DFT-LDA predicts that a neutral P vacancy (site 3 of 7) in Ga5Al2P7 (R3m) (42-atom cell, from the pure elements) (remark: doubtful: it includes the strain energy of another functional's geometry) has an E_f of 3.6 eV. HSE06 hybrid DFT gives a neutral Sc vacancy in YScAgIn (F-43m) (32-atom cell, from the pure elements) (remark: doubtful: it includes the strain energy of another functional's geometry) an E_f of 1.9 eV. SCAN predicts that a neutral Na vacancy in tetragonal NaAlSi (P4/nmm, tetragonal) (supercell size: 24 atoms, reference: pure elements) (remark: doubtful: it includes the strain energy of another functional's geometry) has an E_f of 1.2 eV. HSE06 hybrid DFT predicts that a neutral P vacancy (site 1 of 3) in monoclinic In5GaP3As3 (Pm, monoclinic) (supercell size: 24 atoms, reference: pure elements) (remark: doubtful: it includes the strain energy of another functional's geometry) has an E_f of 2.7 eV. r2SCAN meta-GGA gives a neutral Al interstitial in Ir2CoAl4 (R-3m) (28-atom cell, from the pure elements) an E_f of -0.4 eV. DFT (PBEsol) gives a neutral O vacancy (next to 5 Mg and 1 V) in tetragonal Mg6VZnO8 (P4/mmm, tetragonal) (supercell size: 32 atoms, reference: pure elements) an E_f of 6.3 eV. r2SCAN meta-GGA predicts that a neutral Co-on-Ag antisite in rhombohedral Co2AgAl2 (R3m, rhombohedral) (supercell size: 35 atoms, reference: pure elements) has an E_f of 0.0 eV. r²SCAN+D3(BJ)-ATM predicts that a neutral Hf vacancy in HfSbSe4 (C2/m) (36-atom cell, from the pure elements) (remark: doubtful: it includes the strain energy of another functional's geometry) has an E_f of 7.6 eV. DFT (PBEsol) predicts that a neutral Sm vacancy in B2 SmTl (32-atom supercell, Sm-rich conditions) has an E_f of 1.7 eV. r²SCAN+SOC predicts that a neutral La vacancy in tetragonal CaLaRh2 (P4/mmm, tetragonal) (supercell size: 32 atoms, reference: pure elements) (remark: doubtful: it includes the strain energy of another functional's geometry) has an E_f of 3.9 eV. DFT (PBEsol) gives a neutral O self-interstitial in cubic Y6In2O (Fm-3m, cubic) (supercell size: 36 atoms, reference: pure elements) an E_f of -6.7 eV. MACE-MPA-0 (machine-learned potential) gives a neutral Cu vacancy in hexagonal BaPd2Cu3 (P6/mmm, hexagonal) (supercell size: 36 atoms, reference: pure elements) an E_f of 0.8 eV. DFT (PBEsol) gives a neutral As-on-Ni antisite in SrNi4SbAs2 (P4/mmm) (32-atom cell, from the pure elements) an E_f of 0.7 eV. vdW-DF3-opt2 gives neutral H in an interstitial position in orthorhombic CaMgSb2 (Pmmn, orthorhombic) (supercell size: 32 atoms, reference: pure elements) (remark: doubtful: it includes the strain energy of another functional's geometry) an E_f of 0.6 eV. r2SCAN meta-GGA predicts that a neutral Pt-on-Ni antisite (14-fold site) in tetragonal RuPt2Ni2Al5 (P4mm, tetragonal) (supercell size: 40 atoms, reference: pure elements) has an E_f of -0.8 eV. DFT (PBEsol) gives neutral C in an interstitial position in monoclinic Ca3Pt2Ge3 (P21/m, monoclinic) (supercell size: 32 atoms, reference: pure elements) an E_f of 2.5 eV.